Calculated properties

[mBEEF] Ag4FrBr5 (space group Immm, orthorhombic) (remark: doubtful): harmonic average of the effective mass of holes over crystal directions = 0.780 m_0
[WC] LaMgNS (space group R3m, rhombohedral) (remark: doubtful): harmonic average of the effective mass of holes over crystal directions = 0.953 m_0